Computed values

clean Ru(0001), etch step SF6(g) → 3 F (each on 1 Ru) + SF3 (near the surface, with no covalent bond to it), where the SF3 is held as a cation (SF6 breaking its S-F bond), surface area of 1.01 nm² per cell by r2SCAN+rVV10 => F-S distance at the transition state (a bond that the reaction breaks) 1.69 Å, lower bound on the transition state's imaginary frequency 352 cm-1
bare Cu(100), etch step SF6(g) → 2 F (each on 2 Cu) + SF4 (on 1 Cu), where the SF4 is held only through its F, with no bond from its S to the surface (SF6 breaking its S-F bond), 1.01 nm² cell by r2SCAN+rVV10 (remark: a structure isn't fully relaxed) => F-S distance at the transition state (a bond that the reaction breaks) 1.71 Å, lower bound on the transition state's imaginary frequency 366 cm-1